Calculated properties

Calculations on Sr on Hf's site in HfSiO4 in I41/amd with r2SCAN yield a distance between Sr and its nearest neighbor O in the 0 charge state of 2.25 angstrom, a Sr displacement from the ideal lattice site, charge state 0 of 0.21 angstrom, a distance between Sr and its nearest neighbor O in the -1 charge state of 2.26 angstrom, a Sr displacement from the ideal lattice site, charge state -1 of 0.07 angstrom, a distance between Sr and its nearest neighbor O in the -2 charge state of 2.30 angstrom and a Sr displacement from the ideal lattice site, charge state -2 of 0.01 angstrom.